Simulation summary

SiSiSi* on Mo(321) by rev-vdW-DF2 (remark: this method missed its lab check; an adsorbate's atoms are at most weakly bonded to each other) -> reaction energy of formation from gaseous SiH₄ and gaseous H₂ -5.14 eV
O interstitial in low-density amorphous InGaZnO₄ (4.75 g/cm³), at a site where it rests at charge 0 as a peroxide ion, with O bonded to Zn at 1.96 Å, Ga at 2.13 Å, and O bonded to Zn at 2.02 Å, In at 2.16 Å, Fermi level at the conduction band minimum, against ½O2 by HISS (remark: a learned potential made the glass; not checked against measurements, and a related check on crystals missed; a single hole may be bound too weakly; one site in one model) -> formation energy in charge state -1 -0.43 eV
COOH adsorbed on Ru(0001) in the presence of 1.3 preadsorbed ethylbenzene molecules per nm², 1.59 nm² cell, PhEt: ethylbenzene by r²SCAN+rVV10//rev-vdW-DF2 (remark: the same calculation in rev-vdW-DF2 missed its lab check on clean surfaces) -> energy of formation from H₂O(g), CH₄(g) and H₂(g) 0.81 eV
oxygen adatom on the (111) face of rhodium with a pre-existing C5H5 adlayer of 1.9 rings per nm², in-plane cell area 1.57 nm² by RPBE//rev-vdW-DF2 (remark: the same calculation in rev-vdW-DF2 missed its lab check on clean surfaces) -> reaction energy of formation from gaseous H₂O and gaseous H₂ 0.67 eV